Simulation summary

We ran r2SCAN+U on Ba2Ni3O8 in C2/m and found that its isochoric specific heat at 298 K is 0.419 J/(g K).
We ran r2SCAN+rVV10 on Cd8Te7Se in F-43m and found that its vibrational free energy (50 K) is 17 meV/atom, its vibrational free energy (100 K) is 8 meV/atom, its vibrational free energy (200 K) is -23 meV/atom, its vibrational free energy (298 K) is -67 meV/atom, its vibrational free energy (600 K) is -244 meV/atom and its vibrational free energy (1000 K) is -539 meV/atom.
We ran r²SCAN on CuAu-ordered Ga2AsP in P-4m2 (at 300 K) and found that its median free path (heat carriers) is 410 nm, its median speed (heat carriers) is 2.9 km/s and its median lifetime (heat carriers) is 110 ps.
When BaCr$_2$O$_4$ in Pmmn is calculated with r2SCAN+U, the mean linear thermal expansion at 300 K is 6.6 ppm/K, the mean linear thermal expansion from 300 to 1000 K is 7.9 ppm/K, the fully quasi harmonic thermal expansion at 300 K is 6.7 ppm/K, the mean Gruneisen parameter at 300 K is 1.06, the thermal pressure at 300 K is 2.5 MPa/K and the zero point swelling is 0.67 % of volume.